Simulation summary

When AuInSn (#8) is calculated with LDA, the density of states within about 0.4 eV of the Fermi energy is 0.368 states/eV per atom.

We ran HSE06 on Pd_Co in dicobalt boride (#140) (1 in every 16 substituted) (remark: doubtful: the cells may be in different spin or electronic states, so their differences needn't come from the stated change) and found that its density of states within about 0.4 eV of the Fermi energy is 0.184 states/eV per atom, its spin polarisation in the vicinity of the Fermi level is 25.44 %, its total spin magnetic moment of the cell is 23.31 Bohr magnetons and its largest atomic spin magnetic moment is 2.046 Bohr magnetons.

When Sc_Fe (next to 4 Fe and 4 Ge) in Fe2CoGe (#216) (1 in every 16 substituted) is calculated with SOGGA, the density of states within about 0.4 eV of the Fermi energy is 0.676 states/eV per atom, the spin polarisation in the vicinity of the Fermi level is -22.56 %, the total spin magnetic moment of the cell is 40.78 Bohr magnetons and the largest atomic spin magnetic moment is 2.686 Bohr magnetons.

When WMoRu3Co3 (#187) is calculated with r2SCAN+rVV10, the density of states within about 0.4 eV of the Fermi energy is 0.810 states/eV per atom.

We ran LDA on neutral Zn_Ga in Zn3Ga3Al (#148) (28-site supercell) and found that its density of states within about 0.4 eV of the Fermi energy is 0.302 states/eV per atom.

We ran LDA on Sb_Nb in NbW2S3Se3 (#156) (1 in every 4 substituted) and found that its density of states within about 0.4 eV of the Fermi energy is 0.184 states/eV per atom.

We ran vdW-DF on K substituting for Ba in BaPt2Ga2 (I4/mmm) (1 in 5) and found that its density of states within about 0.4 eV of the Fermi energy is 0.498 states/eV per atom.

We ran mBEEF on NbIrCo2 (#123) and found that its density of states within about 0.4 eV of the Fermi energy is 0.679 states/eV per atom.

We ran PBEsol on neutral Cu_Ga in MnCu2Ga (#123) (32-site supercell) and found that its density of states within about 0.4 eV of the Fermi energy is 0.481 states/eV per atom, its spin polarisation in the vicinity of the Fermi level is -5.44 %, its total spin magnetic moment of the cell is 0.853 Bohr magnetons and its largest atomic spin magnetic moment is 3.044 Bohr magnetons.

We ran HSE06 on neutral O_i in Hf3Pd4Ge2Si2 (#12) (33-site supercell) and found that its density of states within about 0.4 eV of the Fermi energy is 0.239 states/eV per atom.

When Mg3Au2In (#26) is calculated with r²SCAN, the density of states within about 0.4 eV of the Fermi energy is 0.278 states/eV per atom.

When La2Pd4InAl (P-3m1) is calculated with HSE06, the density of states within about 0.4 eV of the Fermi energy is 0.396 states/eV per atom.

When neutral Cu_Rh in MgRhCu2 (#123) (32-site supercell) is calculated with r²SCAN, the density of states within about 0.4 eV of the Fermi energy is 0.403 states/eV per atom.

We ran LDA on a neutral Y vacancy (next to 2 Sn, 6 Y and 6 Zn) in Y6Zn5Sn (Immm) (24-atom cell) and found that its density of states within about 0.4 eV of the Fermi energy is 0.833 states/eV per atom.

When Sc3WHf3N8 (R-3m) is calculated with vdW-DF-C09, the density of states within about 0.4 eV of the Fermi energy is 0.291 states/eV per atom.

We ran r²SCAN on Sn substituting for Ge in MnGaGe (P4/nmm) (1 in 8) and found that its density of states within about 0.4 eV of the Fermi energy is 0.440 states/eV per atom, its spin polarisation in the vicinity of the Fermi level is -26.68 %, its total spin magnetic moment of the cell is 26.11 Bohr magnetons and its largest atomic spin magnetic moment is 3.486 Bohr magnetons.

We ran r2SCAN+SOC on neutral Cu_Pd in PdCu2 (#139) (27-site supercell) and found that its density of states within about 0.4 eV of the Fermi energy is 0.280 states/eV per atom.

We ran HSE06 on Hf_Zr in Zr2AgS4 (#141) (1 in every 8 substituted) and found that its density of states within about 0.4 eV of the Fermi energy is 0.333 states/eV per atom.

We ran LDA on Pd3S (#63) (remark: doubtful: the average over energy may be far from the value at the Fermi level itself, and can even change the other way) and found that its density of states within about 0.4 eV of the Fermi energy is 0.575 states/eV per atom.

When a neutral Zn vacancy in Hf4ZnGaN2 (P-6m2) (32-atom cell) is calculated with HSE12s, the density of states within about 0.4 eV of the Fermi energy is 0.328 states/eV per atom.

We ran HISS on Sc2AgGa (P4/mmm) and found that its density of states within about 0.4 eV of the Fermi energy is 0.441 states/eV per atom.

We ran r2SCAN+rVV10 on V2NbWTe8 (Pmm2) and found that its density of states within about 0.4 eV of the Fermi energy is 0.400 states/eV per atom, its spin polarisation in the vicinity of the Fermi level is 17.21 % and its largest atomic spin magnetic moment is 1.287 Bohr magnetons.

We ran HISS on Hf_Ag in φ-AgIn2 (1 in every 8 substituted) and found that its density of states within about 0.4 eV of the Fermi energy is 0.362 states/eV per atom.

When TaW3Se8 (#44) is calculated with r2SCAN+D3(BJ), the density of states within about 0.4 eV of the Fermi energy is 0.266 states/eV per atom.

We ran r²SCAN on Ni2Ge (P63/mmc) and found that its density of states within about 0.4 eV of the Fermi energy is 0.547 states/eV per atom.

We ran rVV10 on Cl_Se (next to 1 Sn and 2 Zr) in ZrSnS2Se2 (#12) (1 in every 8 substituted) (remark: doubtful: it relaxed to a cell whose proportions differ from the given one's by over 8%) and found that its density of states within about 0.4 eV of the Fermi energy is 0.193 states/eV per atom.

When Si_Al in Cu9GaAl2 (#123) (1 in every 8 substituted) is calculated with LDA, the density of states within about 0.4 eV of the Fermi energy is 0.275 states/eV per atom.

When Ga_Co (next to 8 Fe and 4 Pt) in Fe6Co3Pt4Ni3 (#65) (1 in every 6 substituted) is calculated with PBEsol, the density of states within about 0.4 eV of the Fermi energy is 0.851 states/eV per atom, the spin polarisation in the vicinity of the Fermi level is -39.07 %, the total spin magnetic moment of the cell is 47.83 Bohr magnetons and the largest atomic spin magnetic moment is 2.829 Bohr magnetons.

When neutral Pd_Au (site 3 of 7) in PdAu14In (#38) (32-site supercell) is calculated with r²SCAN, the density of states within about 0.4 eV of the Fermi energy is 0.276 states/eV per atom.

When Hf6GaBi2 (#189) is calculated with r2SCAN+SOC, the density of states within about 0.4 eV of the Fermi energy is 0.368 states/eV per atom.

We ran r2SCAN+D3(BJ)-ATM on neutral Vac_F (site 1 of 2) in Sr6N2OF3 (#12) (36-site supercell) and found that its density of states within about 0.4 eV of the Fermi energy is 0.253 states/eV per atom.

When Ta4AuSiC2 (P-6m2) is calculated with HSEsol, the density of states within about 0.4 eV of the Fermi energy is 0.321 states/eV per atom.